Calculations on the Na<sub>3</sub>PN<sub>2</sub>O<sub>6</sub> (010) surface [#44] (film thickness 10.5 Å) with DFT (PBEsol) yield a γ<sub>surf</sub> of 0.18 J/m2.

Calculations on the (010) surface of TiMoSi2 [P21/m] (8.0 Å film) with SevenNet-0 (machine-learned potential) yield a γ<sub>surf</sub> of 1.57 J/m2.

Calculations on the (110) surface of Ti3Pd5 [P4/mmm] (7.0 Å film) with PET-OMAD-S (machine-learned potential) yield a γ<sub>surf</sub> of 1.61 J/m2.

With LDA (VWN), we obtain for the L10 PtNi (110) surface (film thickness 3.8 Å) (remark: doubtful: it includes the strain energy of another functional's geometry) a γ<sub>surf</sub> of 2.64 J/m2.

With SevenNet-0 (machine-learned potential), we obtain for the (11-20) surface of CrSi [P63/mmc] (6.2 Å film) a γ<sub>surf</sub> of 0.31 J/m2.

With PBEsol+D3, we obtain for the (10-10) surface of AuCuSb2 [P-3m1] (14.8 Å film) (remark: doubtful: it includes the strain energy of another functional's geometry) a γ<sub>surf</sub> of 1.04 J/m2.

With DFT (PBE), we obtain for the C54 TiGe<sub>2</sub> (001) surface [#70] (film thickness 8.8 Å) a γ<sub>surf</sub> of 1.52 J/m2.

With EAM (force field), we obtain for the NiPt<sub>2</sub> (0001) surface [#164] (film thickness 6.5 Å) a γ<sub>surf</sub> of 2.44 J/m2.

Calculations on the B<sub>2</sub>NP (11-20) surface [#160] (film thickness 5.8 Å) with PET-OMAD-S (machine-learned potential) (remark: doubtful: the cells may differ in a second way, such as a distortion that only some of them made, so their differences needn't come from the stated change) yield a γ<sub>surf</sub> of 0.37 J/m2.

With DFT (r2SCAN), we obtain for the WP (100) surface [#109] (film thickness 8.0 Å) (remark: doubtful: it includes the strain energy of another functional's geometry) a γ<sub>surf</sub> of 2.40 J/m2.

Calculations on the (100) surface of Ga4AlP5 [I-4m2] (7.7 Å film) with DFT (r2SCAN) (remark: doubtful: it includes the strain energy of another functional's geometry) yield a γ<sub>surf</sub> of 0.93 J/m2.

With PBE+D3, we obtain for the w-InN (10-10) surface (film thickness 6.1 Å) a γ<sub>surf</sub> of 1.34 J/m2.

Calculations on the alpha-Ga<sub>2</sub>O<sub>3</sub> (0001) surface [#167] (film thickness 4.5 Å) with PET-MAD-S 1.6 (machine-learned potential) yield a γ<sub>surf</sub> of 1.27 J/m2.

Calculations on the (100) surface of MnP-type NiSi [Pnma] (10.3 Å film) with WC (remark: doubtful: it includes the strain energy of another functional's geometry) yield a γ<sub>surf</sub> of 2.40 J/m2.

With DFT (PBE), we obtain for the ScRbO<sub>2</sub> (11-20) surface [#166] (film thickness 9.6 Å) (remark: doubtful: it includes the strain energy of another functional's geometry) a γ<sub>surf</sub> of 0.59 J/m2.

Calculations on the rock-salt TiN (110) surface [#225] (film thickness 9.0 Å) with WC (remark: doubtful: it includes the strain energy of another functional's geometry) yield a γ<sub>surf</sub> of 2.90 J/m2.